When Na3LiH12Si8O24 [P1] is calculated with DFT-PBEsol (remark: doubtful: the cell isn't fully relaxed), the polycrystalline P-wave velocity is 5.974 km/s, the polycrystalline transverse sound velocity is 3.510 km/s and the Debye temperature derived from elastic moduli is 526.2 K.
When Be2ZnHgS4 [Pm] is calculated with DFT-r2SCAN, the polycrystalline P-wave velocity is 5.316 km/s, the polycrystalline transverse sound velocity is 2.908 km/s and the Debye temperature derived from elastic moduli is 367.6 K.
We ran DFT-PBEsol on YSc2Ag3S6 [P31m] and found that its polycrystalline P-wave velocity is 4.779 km/s, its polycrystalline transverse sound velocity is 2.250 km/s and its Debye temperature derived from elastic moduli is 274.5 K.
We ran DFT-PBEsol on Zr3TiW2Si4 [Amm2] and found that its polycrystalline P-wave velocity is 6.476 km/s, its polycrystalline transverse sound velocity is 3.826 km/s and its Debye temperature derived from elastic moduli is 499.2 K.
When Ca2Mn2VO8 [C2] is calculated with DFT-PBEsol, the polycrystalline P-wave velocity is 7.192 km/s, the polycrystalline transverse sound velocity is 3.744 km/s and the Debye temperature derived from elastic moduli is 553.2 K.
We ran DFT-PBEsol on Pt2NiAg [P4/mmm] and found that its polycrystalline P-wave velocity is 4.363 km/s, its polycrystalline transverse sound velocity is 2.082 km/s and its Debye temperature derived from elastic moduli is 287.3 K.
When CsRb3Pd2H4 [Amm2] is calculated with N12, the polycrystalline P-wave velocity is 2.237 km/s, the polycrystalline transverse sound velocity is 1.240 km/s and the Debye temperature derived from elastic moduli is 141.1 K.
We ran DFT-PBEsol on FePt2Au [P4/mmm] and found that its polycrystalline P-wave velocity is 4.141 km/s, its polycrystalline transverse sound velocity is 1.897 km/s and its Debye temperature derived from elastic moduli is 259.8 K.
When Ta7VCr2Rh2 [Cm] is calculated with DFT-PBEsol, the polycrystalline P-wave velocity is 4.877 km/s, the polycrystalline transverse sound velocity is 2.374 km/s and the Debye temperature derived from elastic moduli is 318.0 K.
When BaSr3Po4 [Pm-3m] is calculated with DFT-PBEsol, the polycrystalline P-wave velocity is 2.918 km/s, the polycrystalline transverse sound velocity is 1.669 km/s and the Debye temperature derived from elastic moduli is 161.2 K.
When Ni7PdCu4Sn4 [Pmmm] is calculated with DFT-PBEsol, the polycrystalline P-wave velocity is 4.981 km/s, the polycrystalline transverse sound velocity is 2.384 km/s and the Debye temperature derived from elastic moduli is 338.4 K.
We ran DFT-HSE06 on BeZn3Se4 [P-43m] and found that its polycrystalline P-wave velocity is 4.715 km/s, its polycrystalline transverse sound velocity is 2.603 km/s and its Debye temperature derived from elastic moduli is 310.6 K.